PBEsol run on AgBi3Te4 (I4/mmm) finished: density of states within about 0.4 eV of the Fermi energy = 0.500 states/eV per atom, maximum zone-centre vibrational frequency of the computational cell = 120.8 1/cm